DFT results

We ran r2SCAN meta-GGA on Sr<sub>2</sub>AuSb (strontium gold antimonide) (Fm-3m, no. 225) (carriers: electrons, level: amset, length: 16, thickness: 5, oxide: 1, gates: 2, supply: 0.7, off: -8) (remark: with a gap too narrow to bar tunnelling) and found that its subthreshold swing of the n-type transistor is 77 mV per decade and its drain-induced barrier lowering of the n-type transistor is 100 mV/V.